DFT results

## CaTi4P6O24 in R-3, +1.5% uniaxial strain along [0001]
DFT (PBEsol) results
remark: doubtful
direction-averaged hole mass mh (harmonic mean): 6.088 m_0

## AuAgPdSn in P3m1, on the lattice of AuCuPdSn
DFT (PBEsol) results
mean density of states in a window of roughly ±0.2 eV centred on EF: 0.412 states/eV per atom

## CaCl2-type CaBr2 in Pnnm, orthorhombic, +1.2% (100) biaxial strain
DFT (PBEsol) results
longest Ca–X distance (X = first-shell neighbor): 2.895 Å
(100) out-of-plane strain: -1.419 %

## C3 Ge1 Pb4 in Amm2, orthorhombic
BLYP results
cell volume per atom: 24.8 A^3/atom

## Hf1 I8 Zr1 in P2, monoclinic
PET-MAD-S 1.6+D3(BJ) (machine-learned potential) results
lowest optical-branch frequency at the BZ center (negative for an imaginary mode): 28.45 cm⁻¹

## Al1 Ga1 Sb2 in P-4m2, tetragonal
DFT (PBE) results
cell volume per atom: 30.1 A^3/atom

## Ca1 Hf2 O6 Sn1 in Amm2, orthorhombic
SevenNet-l3i5 (machine-learned potential) results
cell volume per atom: 14.3 A^3/atom

## tetragonal SrTiO3 in I4/mcm, -3% biaxial strain in the (001) plane
DFT (PBE) results
lowest optical-branch frequency at the BZ center (negative for an imaginary mode): -202.1 cm⁻¹

## N2 Si1 Zn1 in R3m, rhombohedral
DFT (PBE) results
unit-cell parameter a: 3.086 Å
lattice parameter c: 15.69 Å
ρ: 4.678 g/cm3
average nearest-neighbor distance ⟨dNN⟩: 1.790 Å

## fluorite-type PtSn2
rSCAN results
mean density of states in a window of roughly ±0.2 eV centred on EF: 0.320 states/eV per atom
Fermi-surface average of vF: 9.391 10⁵ m/s

## Hf1 O9 Pb3 Ti1 Zr1 in P3m1, trigonal, -1% (0001) biaxial strain
r2SCAN meta-GGA results
unit-cell parameter a: 5.710 Å
lattice parameter c: 7.217 Å
ρ: 8.827 g/cm3
average nearest-neighbor distance ⟨dNN⟩: 2.076 Å
shortest bond length from Ti to its first coordination sphere: 1.903 Å
(0001) out-of-plane strain: 0.772 %

## Bi1 Sb1 Te3 in R3m, rhombohedral
PET-OMat-S+D3(BJ) (machine-learned potential) results
cell volume per atom: 32.9 A^3/atom

## S4 Sn1 Zr1, two-dimensional structure, uniaxially strained in-plane by +3%, normal to a shortest lattice vector
DFT (PBEsol) results
energy relative to the unstrained structure: 5.655 meV atom⁻¹
2D uniaxial stress σ (positive in tension): 1.586 N/m

## O4 Si1 Sn1 in Cc, monoclinic
HSE06@PBE results
computed bandgap: 4.87 eV

## Mg1 O2 Sn1 in P4mm, tetragonal, at p = 4 GPa
PBEsol+D3 results
direction-averaged hole mass mh (harmonic mean): 0.556 m_0

## Co3 Pt1 Si4 in R3, rhombohedral
DFT (PBEsol) results
cell volume per atom: 11.5 A^3/atom

## O5 Pb1 W1 in Pc, monoclinic
DFT (PBE) results
E_f: -1.50 eV/atom

## LiBiO3 in R-3c, at 5 GPa
r2SCAN meta-GGA results
computed bandgap: 1.19 eV
lab value: LiBiO3 (Pccn) at ambient pressure: optical gap = 1.7 eV (diffuse reflectance)

## La2 Ni1 Sb4 Zn1 in P-4m2, tetragonal, at p = 8 GPa
DFT (PBE) results
mean density of states in a window of roughly ±0.2 eV centred on EF: 0.320 states/eV per atom

## Al1 Mg1 Mo4 in C2/m, monoclinic
PBE+SOC results
mean density of states in a window of roughly ±0.2 eV centred on EF: 0.784 states/eV per atom

## Bi1 O6 Pb2 Ta1 in Amm2, orthorhombic, -0.5% (001) biaxial strain
HSE06@PBE results
remark: doubtful: the step to a band edge, which was taken from another method's bands, may not hold here
computed smallest direct gap: 2.761 eV

## TiTaNbC3 in P3m1
DFT (PBE) results
unit-cell parameter a: 3.139 Å
lattice parameter c: 7.668 Å
ρ: 9.080 g/cm3
average nearest-neighbor distance ⟨dNN⟩: 2.209 Å

## Ga2CO in P-6m2
DFT (PBEsol) results
remark: without LO-TO splitting
highest Γ-point phonon frequency: 517 cm⁻¹

## Hf3 N4 in I-43d, cubic
HSE06@PBE results
computed bandgap: 2.99 eV
lab value: Hf3 N4 (cubic (c-Hf3 N4), I-43d): band gap = 1.8 eV